Formula & Space group & Functional & Atomic volume [A^3/atom] \\
\hline
monoclinic La₂PdGe₂ & C2/m & r²SCAN & 25 \\
orthorhombic AuGe₃Te₄ & Imm2 & r2SCAN+rVV10 & 25 \\
trigonal Ag₄ZnIn₇ & P-3m1 & r²SCAN & 22 \\
Sc6Fe2Rh & Immm & r²SCAN & 19 \\
orthorhombic Li₂NpO₄ & Pnma & r2SCAN+U & 11 \\
La4YGa5 & P4/mmm & r²SCAN & 26 \\
rhombohedral KIn₂NpI₆ & R3 & r2SCAN+U & 48 \\
trigonal Cu₇Si₂ & P-3m1 & r²SCAN & 12 \\
tetragonal CaPd₄Sn₆ & I-42m & r²SCAN & 23 \\
triclinic CuReF₆ & P-1 & r²SCAN & 13 \\
hexagonal LaPd₂ & P6/mmm & r²SCAN & 23 \\
monoclinic TlScGeSe₃ & P2₁/m & r2SCAN+rVV10 & 27 \\
orthorhombic BaSrCuGe₂Si & Fmmm & r²SCAN & 25 \\
tetragonal MgPd₄Zn₂Sn & P4/mmm & r²SCAN & 15 \\
orthorhombic Ga₄Bi & Imma & r²SCAN & 21 \\
rhombohedral Pt₃IrS₈ & R-3m & r2SCAN+rVV10 & 19 \\